Calculations on Cs₂I₂Nb₄₀Sb₁₁Te₄ (Imm2) with r²SCAN+rVV10 yield a ΔHf of -0.4 eV per atom.

Calculations on Ga2Nb3HS6 (P-3c1) with DFT-r2SCAN yield a ΔHf of -0.9 eV per atom.